DFT results

Within r2SCAN meta-GGA, orthorhombic IrInBa4O8(010) (No. 65) (top layer O, then Ba2O) is found to have a tensile surface stress averaged over directions of 1.3 N/m.
Within r2SCAN meta-GGA, the (110) surface of Sc4TiN5 (I4/mmm) (ending in Sc4TiN5 over Sc4TiN5) is found to have a tensile surface stress averaged over directions of 3.2 N/m.
The (10-14) surface of TlYbS2 (R-3m) (ending in S over TlYb) was studied in r2SCAN meta-GGA, where its tensile surface stress averaged over directions equals 0.6 N/m.
Within r2SCAN meta-GGA, orthorhombic SnHf2Y(010) (No. 63) (top layer Y, then Sn) is found to have a tensile surface stress averaged over directions of 0.9 N/m.
Within r2SCAN meta-GGA, cubic Al12Mo(110) (No. 204) (top layer a half-occupied layer of Al, then 2 Al and 2 Al) is found to have a tensile surface stress averaged over directions of -0.4 N/m.
The (201) surface of Cr3B2 (P4/mbm) (ending in B over Cr) was studied in r2SCAN meta-GGA, where its tensile surface stress averaged over directions equals 0.7 N/m.
Within r2SCAN meta-GGA, orthorhombic Zn2PdY(010) (No. 63) (top layer Y, then 2 Zn) is found to have a tensile surface stress averaged over directions of 1.0 N/m.
Within r2SCAN meta-GGA, hexagonal thallium(I) phosphate(10-10) (No. 173) (top layer Tl, then O) is found to have a tensile surface stress averaged over directions of 0.2 N/m.
monoclinic Ir5Mn(10-1) (No. 10) (top layer a half-occupied layer of Mn, then Ir) was studied in r2SCAN meta-GGA, where its tensile surface stress averaged over directions equals 2.6 N/m.
monoclinic Bi4Rh7S4(001) (No. 12) (top layer a half-occupied layer of Rh, then Rh and 2 S) was studied in r2SCAN meta-GGA, where its tensile surface stress averaged over directions equals 0.1 N/m.
tetragonal Cu2CaSi2(101) (No. 139) (top layer a half-occupied layer of Ca, then Cu) was studied in r2SCAN meta-GGA, where its tensile surface stress averaged over directions equals 0.5 N/m.
Within r2SCAN meta-GGA, the (11-3) surface of HfPdGe (P21/m) (ending in PdGe3 over 2 Hf) is found to have a tensile surface stress averaged over directions of 1.9 N/m.
Within r2SCAN meta-GGA, the (001) surface of Er4Pt9Al24 (P-1) (ending in 3 Al over 3 Pt) is found to have a tensile surface stress averaged over directions of 0.5 N/m.
Within r2SCAN+rVV10, the (112) surface of CuAu-ordered InAlAs2 (P-4m2) (ending in As over InAl) is found to have a tensile surface stress averaged over directions of 0.6 N/m.
Within r2SCAN meta-GGA, cubic Al4ScY(100) (No. 216) (top layer a half-occupied layer of Sc, then 2 Al) is found to have a tensile surface stress averaged over directions of 1.0 N/m.
Within r2SCAN meta-GGA, tetragonal Pd2CaAs2(103) (No. 139) (top layer Pd, then As) is found to have a tensile surface stress averaged over directions of 1.0 N/m.
Within r2SCAN meta-GGA, the (100) surface of Ta5Ge3 (I4/mcm) (ending in Ta over Ge) is found to have a tensile surface stress averaged over directions of 2.8 N/m.
orthorhombic In4RhCa(101) (No. 51) (top layer a half-occupied layer of In, then Ca) was studied in r2SCAN meta-GGA, where its tensile surface stress averaged over directions equals 0.7 N/m.
Within r2SCAN+rVV10, monoclinic Sb2F7(101) (No. 11) (top layer F, then 3 F) is found to have a tensile surface stress averaged over directions of 0.1 N/m.
Within r2SCAN meta-GGA, η-Ti3N2(01-15) (No. 166) (top layer Ti, then N) is found to have a tensile surface stress averaged over directions of 2.3 N/m.
tetragonal tristrontium silicate(100) (No. 130) (top layer Sr, then O) was studied in r2SCAN meta-GGA, where its tensile surface stress averaged over directions equals 0.2 N/m.
The (211) surface of Nb3In (Pm-3n) (ending in Nb over NbIn) was studied in r2SCAN meta-GGA, where its tensile surface stress averaged over directions equals 1.6 N/m.
tetragonal AgPt2Pd3(101) (No. 123) (top layer Pd (out of PdPt), then Pt (out of PdPt) and PdAg) was studied in r2SCAN meta-GGA, where its tensile surface stress averaged over directions equals 1.9 N/m.
Within r2SCAN meta-GGA, the (131) surface of ErNiSi3 (Cmmm) (ending in NiSi3 over 2 Er) is found to have a tensile surface stress averaged over directions of -0.4 N/m.